Simulation summary

Calculations on LaFeCo (Imma, #74) with DFT-r2SCAN (remark: doubtful) yield a lattice parameter a of 5.081 angstrom and a c-axis lattice parameter of 7.276 angstrom. With r²SCAN+SOC, we obtain for Cu₃IrIn₈ (Pm3̄m, #221) (under 4.5 GPa) (remark: doubtful) an average DOS within approximately ±0.4 eV of the Fermi level of 0.393 states/eV per atom. Calculations on ScCr₂Ge₂ (I4/mmm, #139) with DFT-r2SCAN yield an average DOS within approximately ±0.2 eV of the Fermi level of 0.395 states/eV per atom and a maximum atom-resolved spin moment of 3.267 μB. With MACE-MPA-0 (machine-learned potential), we obtain for V₄CrRu (P4/mmm, #123) a bulk modulus B0 of 234 GPa. Calculations on Zn₂Sn₂SiO₈ (C2/m, #12) (same cell size and shape as Cd₂Sn₂SiO₈) with PBEsol+D3(BJ) yield an electron effective mass m* of 0.22 m_0. With rSCAN, we obtain for MnCu₄Al₅ (P4/mmm, #123) (same cell size and shape as MnCu₄Zn₅) (remark: doubtful) a spin polarisation in the vicinity of the Fermi level of -8.22 %. With rVV10, we obtain for methylammonium hexafluorosilicate (C2/c, #15) (under 3 GPa) a softest optical mode frequency at q = 0 (negative if unstable) of 55.92 cm⁻¹. With MS0, we obtain for Ti₂CoCuAl₄ (R3̄m, #166) an average DOS within approximately ±0.2 eV of the Fermi level of 0.717 states/eV per atom. Calculations on NaLiZrF6 (P312) with OFR2 yield an atomic volume of 12.2 Å³/atom. Calculations on TiVCr₂N₄ (Pmm2, #25) (under 4.5 GPa) with mBEEF yield a net spin moment of 0.91 μB per atom. Calculations on Co₃GeSi (Cmcm, #63) (ε_biax = -2.4% in the (001) plane, all other strains zero) with DFT-PBEsol yield an avg. NN distance rNN of 2.261 angstrom, a minimum first-shell coordination distance d_min of Si of 2.224 angstrom and a maximum first-shell bond length around silicon of 2.350 angstrom. With vdW-DF, we obtain for Mn₂Pd₂Ni₃ (C2/m, #12) an average DOS within approximately ±0.2 eV of the Fermi level of 0.844 states/eV per atom, a spin polarisation in the vicinity of the Fermi level of -40.14 % and a maximum atom-resolved spin moment of 3.648 μB. With DFT-r2SCAN, we obtain for Hf2MnOs3 (R-3m) (on the lattice of Hf2MnFe3) a theoretical electronic band gap of 0.00 eV. Calculations on RbAlP (C2/m, #12) (+1.6% [010] uniaxial strain, lateral dimensions fixed) with PET-OMAD-S (machine-learned potential) yield an E(ε) − E(0) of 1.292 meV atom⁻¹ and a uniaxial normal stress (compression negative) of 1.032 GPa. Calculations on IrAgZnGa (F4̄3m, #216) with DFT-PBEsol yield an atomic volume of 14.5 Å³/atom. With PET-OMat-S (machine-learned potential), we obtain for CoCu6Al7 (P2/m) an atomic volume of 12.9 Å³/atom. In experiments on In2Ge2O7 (C2/m), the band gap is 4.43 eV. Calculations on indium germanate (Fd3̄m, #227) with PBE0 yield a theoretical direct band gap of 3.898 eV. Calculations on OsSn2 (I4/mcm) (+1.5% uniaxial strain along [100]) with DFT-r2SCAN yield an average DOS within approximately ±0.2 eV of the Fermi level of 0.770 states/eV per atom, an E(ε) − E(0) of 3.082 meV atom⁻¹ and a uniaxial normal stress (compression negative) of 2.909 GPa. Calculations on barium sulphide (Pm3̄m, #221) (under 6 GPa) with DFT-HSE06 (remark: doubtful) yield a directionally averaged hole effective mass (harmonic mean) of 0.441 m_0. With HSE03, we obtain for MgLaYAl (P4/nmm, #129) (remark: doubtful: it includes the strain energy of another functional's geometry) a ΔE relative to the F4̄3m configuration of 21.66 meV atom⁻¹. With DFT-r2SCAN, we obtain for Cs₃RbOI₂ (Immm, #71) (same cell size and shape as Cs₃RbOBr₂) a theoretical electronic band gap of 1.30 eV. Calculations on BaCu₃O₄ (Cmmm, #65) (uniaxial [001] strain of +0.75%) with PBEsol+DMFT yield a maximum long-time d-shell magnetic moment in the paramagnetic phase of 0.467 μB, a largest instantaneous d-shell magnetic moment of 0.910 μB and a quasiparticle mass enhancement of 3.228. Calculations on CaLaIrPt (Amm2, #38) with DFT-r2SCAN yield an atomic volume of 23.5 Å³/atom. Calculations on HgN₆ (P2₁/c, #14) (ε_biax = +1.5% in the (100) plane, all other strains zero) with HSE06+D3(BJ) yield a theoretical direct band gap of 3.745 eV.